- Hf2TeSe3 (P-3m1), sheet, 1 layer: PBE+D3(BJ) cleavage energy 0.43 J m⁻²
- ordered Sn$_{0.5}$Ge$_{0.5}$S$_{0.5}$Se$_{1.5}$ (Cm), two-dimensional structure, 2-layer-thick film: PBE+D3(BJ) cleavage energy 0.38 J m⁻²
- SnSSe (P3m1), two-dimensional structure, 2-layer-thick film: PBE+D3(BJ) cleavage energy 0.35 J m⁻²
- H4MgCdO4 (C2/m), sheet, 1 layer: r²SCAN+D3(BJ) cleavage energy 0.61 J m⁻²
- 1T-SnSe$_{2}$, two-dimensional structure, 4-layer-thick film: PET-OMat-S+D3(BJ) (machine-learned potential) cleavage energy 0.39 J m⁻²
- Bi$_{2}$SbAsSeTe$_{5}$ (Pm), two-dimensional structure, thickness 1 layer: PBE+D3(BJ) cleavage energy 0.46 J m⁻²
- monoclinic InSe (C2/m), two-dimensional structure, 2-layer-thick film: PBE+D3 cleavage energy 0.45 J m⁻²
- MoSSe (Cm), two-dimensional structure, thickness 1 layer: PBE+D3(BJ) cleavage energy 0.54 J m⁻²
- Sb$_{2}$Se$_{3}$ (Pnma), two-dimensional structure, 2-layer-thick film: PBE+D3 cleavage energy 0.44 J m⁻²
- α-GeSe, two-dimensional structure, 5-layer-thick film: rev-vdW-DF2 cleavage energy 0.50 J m⁻²
- ordered InTe$_{0.5}$Se$_{0.5}$ (R3m), two-dimensional structure, 3-layer-thick film: r²SCAN+D3(BJ) cleavage energy 0.26 J m⁻²
- tellurobismuthite (Bi$_{2}$Te$_{3}$), two-dimensional structure, 2-layer-thick film: PET-OMat-S+D3(BJ) (machine-learned potential) cleavage energy 0.41 J m⁻²
- CuSnO2 (P4mm), sheet, 1 layer: LDA cleavage energy 0.24 J m⁻²
- Bi3SbS2Te4 (Cm), sheet, 2 layers: r²SCAN+D3(BJ) cleavage energy 0.34 J m⁻²
- C (R-3m), sheet, 5 layers: vdW-DF-cx cleavage energy 0.49 J m⁻²
- 1T-PtSe$_{2}$, two-dimensional structure, thickness 1 layer: LDA (VWN) (remark: doubtful: it includes the strain energy of another functional's geometry) cleavage energy 0.40 J m⁻²
- ordered Sn$_{0.5}$Ge$_{0.5}$S$_{2}$ (P2/m), two-dimensional structure, 2-layer-thick film: PBE+D3(BJ) cleavage energy 0.34 J m⁻²
- CuAl$_{2}$S$_{4}$ (R3m), two-dimensional structure, thickness 1 layer: PBE+D3(BJ) cleavage energy 0.80 J m⁻²
- MnBiSbTe$_{4}$ (R3m), two-dimensional structure, thickness 1 layer: PBE+D3(BJ) cleavage energy 0.46 J m⁻²
- MgGeBr6 (R3), sheet, 1 layer: PBE+D3(BJ) cleavage energy 0.20 J m⁻²
- MoReS4 (Pm), sheet, 2 layers: PBE+D3(BJ) cleavage energy 0.60 J m⁻²
- 2H-WS$_{2}$ (P6$_{3}$/mmc), two-dimensional structure, thickness 1 layer: rev-vdW-DF2 cleavage energy 0.38 J m⁻²
- ZnTiSb2 (R3m), sheet, 4 layers: PBE+D3(BJ) cleavage energy 0.59 J m⁻²
- 1T-GeI$_{2}$, two-dimensional structure, thickness 1 layer: rev-vdW-DF2 cleavage energy 0.23 J m⁻²